Calculated properties

HSE06 + transition-state theory with r2SCAN prefactors gives interstitial H in amorphous InGaZnO4 (cooled at 3 K/ps) (168-atom sample no. 6) (remark: a learned potential made the glass; the activation energy is too high, to judge by measurements) a common logarithm of the defect's diffusion coefficient in cm² s⁻¹, charge state +1, 100 °C of -21.5, a common logarithm of the defect's diffusion coefficient in cm² s⁻¹, charge state +1, 200 °C of -17.1, a common logarithm of the defect's diffusion coefficient in cm² s⁻¹, charge state +1, 300 °C of -14.3 and a common logarithm of the defect's diffusion coefficient in cm² s⁻¹, charge state +1, 400 °C of -12.2.
HSE06 + transition-state theory with r2SCAN prefactors predicts that an O vacancy in amorphous Ga-Zn oxide (Ga:Zn = 2:1) (168-atom sample no. 6) (remark: a learned potential made the glass; not checked against measurements) has a log10 of the effective defect diffusivity in cm²/s at 100 °C, Fermi level at the conduction band minimum, including trapping at charge 0 of -33.8, a log10 of the effective defect diffusivity in cm²/s at 200 °C, Fermi level at the conduction band minimum, including trapping at charge 0 of -26.6, a log10 of the effective defect diffusivity in cm²/s at 300 °C, Fermi level at the conduction band minimum, including trapping at charge 0 of -21.8 and a log10 of the effective defect diffusivity in cm²/s at 400 °C, Fermi level at the conduction band minimum, including trapping at charge 0 of -18.5.
r2SCAN + transition-state theory predicts that an O vacancy in amorphous In-Ga-Zn oxide (In:Ga:Zn = 2:1:1) (171-atom sample no. 2) (remark: a learned potential made the glass; not checked against measurements; corrected for the glass's own relaxation) has a common logarithm of the defect's diffusion coefficient in cm² s⁻¹, charge state +2, 100 °C of -17.7, a common logarithm of the defect's diffusion coefficient in cm² s⁻¹, charge state +2, 200 °C of -14.4, a common logarithm of the defect's diffusion coefficient in cm² s⁻¹, charge state +2, 300 °C of -12.2 and a common logarithm of the defect's diffusion coefficient in cm² s⁻¹, charge state +2, 400 °C of -10.8.
HSE06 (relaxed in HSE06) + transition-state theory with r2SCAN prefactors gives oxygen vacancy in amorphous In–Ga–Zn–O (In:Ga:Zn = 3:2:1) (structure 2, 174 atoms per cell) (remark: a learned potential made the glass; not checked against measurements; the highest saddle's energy is only estimated; corrected for the glass's own relaxation) a common logarithm of the defect's diffusion coefficient in cm² s⁻¹, charge state +2, 100 °C of -19.7, a common logarithm of the defect's diffusion coefficient in cm² s⁻¹, charge state +2, 200 °C of -15.7, a common logarithm of the defect's diffusion coefficient in cm² s⁻¹, charge state +2, 300 °C of -13.2 and a common logarithm of the defect's diffusion coefficient in cm² s⁻¹, charge state +2, 400 °C of -11.4.
HSE06 + transition-state theory with r2SCAN prefactors gives oxygen vacancy in amorphous In–Ga–Zn–O (In:Ga:Zn = 2:1:3) (structure 7, 162 atoms per cell) (remark: a learned potential made the glass; not checked against measurements) a common logarithm of the defect's diffusion coefficient in cm² s⁻¹, charge state +2, 100 °C of -20.2, a common logarithm of the defect's diffusion coefficient in cm² s⁻¹, charge state +2, 200 °C of -16.1, a common logarithm of the defect's diffusion coefficient in cm² s⁻¹, charge state +2, 300 °C of -13.5 and a common logarithm of the defect's diffusion coefficient in cm² s⁻¹, charge state +2, 400 °C of -11.6.
HSE06 + transition-state theory with r2SCAN prefactors predicts that interstitial H in amorphous In-Ga-Zn oxide (In:Ga:Zn = 1:4:1) (174-atom sample no. 6) (remark: a learned potential made the glass; the activation energy is too high, to judge by measurements) has a common logarithm of the defect's diffusion coefficient in cm² s⁻¹, charge state +1, 100 °C of -21.0, a common logarithm of the defect's diffusion coefficient in cm² s⁻¹, charge state +1, 200 °C of -16.7, a common logarithm of the defect's diffusion coefficient in cm² s⁻¹, charge state +1, 300 °C of -14.0 and a common logarithm of the defect's diffusion coefficient in cm² s⁻¹, charge state +1, 400 °C of -12.0.
HSE06 + transition-state theory with r2SCAN prefactors predicts that oxygen vacancy in amorphous In–Ga–Zn–O (In:Ga:Zn = 2:1:2) (averaged over samples) (remark: a learned potential made the glass; not checked against measurements) has a log10 of the effective defect diffusivity in cm²/s at 100 °C, Fermi level at the conduction band minimum, including trapping at charge 0 of -20.6, a log10 of the effective defect diffusivity in cm²/s at 200 °C, Fermi level at the conduction band minimum, including trapping at charge 0 of -16.6, a log10 of the effective defect diffusivity in cm²/s at 300 °C, Fermi level at the conduction band minimum, including trapping at charge 0 of -14.0 and a log10 of the effective defect diffusivity in cm²/s at 400 °C, Fermi level at the conduction band minimum, including trapping at charge 0 of -12.2.
HSE06 + transition-state theory with r2SCAN prefactors predicts that oxygen vacancy (V_O) in amorphous gallium zinc oxide with Ga:Zn = 1:2 (structure 2, 156 atoms per cell) (remark: a learned potential made the glass; not checked against measurements; corrected for the glass's own relaxation) has a common logarithm of the defect's diffusion coefficient in cm² s⁻¹, charge state +2, 100 °C of -27.2, a common logarithm of the defect's diffusion coefficient in cm² s⁻¹, charge state +2, 200 °C of -22.0, a common logarithm of the defect's diffusion coefficient in cm² s⁻¹, charge state +2, 300 °C of -18.6 and a common logarithm of the defect's diffusion coefficient in cm² s⁻¹, charge state +2, 400 °C of -16.2.
r2SCAN + transition-state theory predicts that H_i in amorphous Ga2O3 (structure 8, 180 atoms per cell) (remark: a learned potential made the glass; the activation energy is too high, to judge by measurements) has a common logarithm of the defect's diffusion coefficient in cm² s⁻¹, charge state +1, 100 °C of -19.3, a common logarithm of the defect's diffusion coefficient in cm² s⁻¹, charge state +1, 200 °C of -15.6, a common logarithm of the defect's diffusion coefficient in cm² s⁻¹, charge state +1, 300 °C of -13.2 and a common logarithm of the defect's diffusion coefficient in cm² s⁻¹, charge state +1, 400 °C of -11.5.
r2SCAN + transition-state theory gives interstitial H in amorphous In-Ga-Zn oxide (In:Ga:Zn = 4:2:3) (168-atom sample no. 3) (remark: a learned potential made the glass; the activation energy is too high, to judge by measurements; corrected for the glass's own relaxation) a log10 of the effective defect diffusivity in cm²/s at 100 °C, Fermi level at the conduction band minimum, including trapping at charge -1 of -18.1, a log10 of the effective defect diffusivity in cm²/s at 200 °C, Fermi level at the conduction band minimum, including trapping at charge -1 of -14.5, a log10 of the effective defect diffusivity in cm²/s at 300 °C, Fermi level at the conduction band minimum, including trapping at charge -1 of -12.1 and a log10 of the effective defect diffusivity in cm²/s at 400 °C, Fermi level at the conduction band minimum, including trapping at charge -1 of -10.4.
DD-PBE0 + transition-state theory with r2SCAN prefactors predicts that oxygen vacancy in amorphous In–Ga–Zn–O (In:Ga:Zn = 3:1:1) (structure 4, 168 atoms per cell) (remark: a learned potential made the glass; not checked against measurements; the highest saddle's energy is only estimated) has a common logarithm of the defect's diffusion coefficient in cm² s⁻¹, charge state +2, 100 °C of -17.8, a common logarithm of the defect's diffusion coefficient in cm² s⁻¹, charge state +2, 200 °C of -14.4, a common logarithm of the defect's diffusion coefficient in cm² s⁻¹, charge state +2, 300 °C of -12.2 and a common logarithm of the defect's diffusion coefficient in cm² s⁻¹, charge state +2, 400 °C of -10.6.
HISS + transition-state theory with r2SCAN prefactors gives missing oxygen atom in the amorphous In2O3 network (structure 2, 180 atoms per cell) (remark: a learned potential made the glass; not checked against measurements; corrected for the glass's own relaxation) a common logarithm of the defect's diffusion coefficient in cm² s⁻¹, charge state +2, 100 °C of -15.0, a common logarithm of the defect's diffusion coefficient in cm² s⁻¹, charge state +2, 200 °C of -12.1, a common logarithm of the defect's diffusion coefficient in cm² s⁻¹, charge state +2, 300 °C of -10.3 and a common logarithm of the defect's diffusion coefficient in cm² s⁻¹, charge state +2, 400 °C of -9.0.
HISS + transition-state theory with r2SCAN prefactors predicts that H interstitial in 2:3:1 (In:Ga:Zn) amorphous In-Ga-Zn oxide (averaged over samples) (remark: a learned potential made the glass; the activation energy is too high, to judge by measurements) has a log10 of the effective defect diffusivity in cm²/s at 100 °C, Fermi level at the conduction band minimum, including trapping at charge -1 of -21.2, a log10 of the effective defect diffusivity in cm²/s at 200 °C, Fermi level at the conduction band minimum, including trapping at charge -1 of -17.0, a log10 of the effective defect diffusivity in cm²/s at 300 °C, Fermi level at the conduction band minimum, including trapping at charge -1 of -14.2 and a log10 of the effective defect diffusivity in cm²/s at 400 °C, Fermi level at the conduction band minimum, including trapping at charge -1 of -12.3.
HISS + transition-state theory with r2SCAN prefactors predicts that interstitial H in amorphous Ga-Zn oxide (Ga:Zn = 5:1) (174-atom sample no. 5) (remark: a learned potential made the glass; the activation energy is too high, to judge by measurements) has a log10 of the effective defect diffusivity in cm²/s at 100 °C, Fermi level at the conduction band minimum, including trapping at charge -1 of -27.3, a log10 of the effective defect diffusivity in cm²/s at 200 °C, Fermi level at the conduction band minimum, including trapping at charge -1 of -21.9, a log10 of the effective defect diffusivity in cm²/s at 300 °C, Fermi level at the conduction band minimum, including trapping at charge -1 of -18.3 and a log10 of the effective defect diffusivity in cm²/s at 400 °C, Fermi level at the conduction band minimum, including trapping at charge -1 of -15.8.
DD-PBE0 + transition-state theory with r2SCAN prefactors gives oxygen vacancy in amorphous In–Ga–Zn–O (In:Ga:Zn = 1:1:4) (structure 2, 156 atoms per cell) (remark: a learned potential made the glass; not checked against measurements; corrected for the glass's own relaxation) a log10 of the effective defect diffusivity in cm²/s at 400 °C, Fermi level at the conduction band minimum, including trapping at charge 0 of -11.0.